When Mn substituting for Ga at the (111) coherent twin boundary in GaAs (space group F-43m) (ortho-twin, in the -1 charge state) is calculated with DFT-r2SCAN, the local magnetic moment on Mn in the site adjacent to the fault plane is 4.36 Bohr magnetons and the local magnetic moment on Mn in the bulk-like region away from the fault is 4.35 Bohr magnetons. We ran optB86b-vdW on r²SCAN geometries on vacancy-mediated migration of manganese in TiC (space group Fm-3m) (occupying the C lattice site, associated with a missing C atom) and found that its μ(Mn) in the lowest-energy state is 1.31 Bohr magnetons. We ran PBEsol on r²SCAN geometries on silicon-site manganese in CoSi₂ (space group Fm-3m) and found that its magnetic moment on the Mn atom is 1.50 Bohr magnetons. When Mn substituting for Ru at the (10-12) coherent twin boundary in Ru (space group P6₃/mmc) is calculated with DFT-r2SCAN (remark: this method probably overstates the magnetism), the magnetic moment of Mn (on the tighter site in the fault plane) is 2.80 μB and the local magnetic moment on Mn in the bulk-like region away from the fault is 3.12 Bohr magnetons. When manganese on the tungsten sublattice at the γus configuration for (110) slip by 1/2[1-11] in W (space group Im-3m) is calculated with DFT-r2SCAN, the local magnetic moment on Mn in the site adjacent to the fault plane is 3.22 Bohr magnetons and the local magnetic moment on Mn in the bulk-like region away from the fault is 3.10 Bohr magnetons. When a substitutional manganese impurity in Cu (space group Fm-3m) (supercell, N_sites = 108) is calculated with DFT-r2SCAN, the magnetic moment on the Mn atom is 3.93 Bohr magnetons. We ran RPBE on r²SCAN geometries on tantalum-site manganese in TaSi₂ (space group P6₂22) and found that its magnetic moment on the Mn atom is 1.68 Bohr magnetons. When Mn_Zn at the (0001) I1 stacking fault in ZnO (space group P6₃mc) (charge state 0) is calculated with DFT-r2SCAN, the local magnetic moment on Mn in the site adjacent to the fault plane is 4.46 Bohr magnetons and the local magnetic moment on Mn in the bulk-like region away from the fault is 4.47 Bohr magnetons.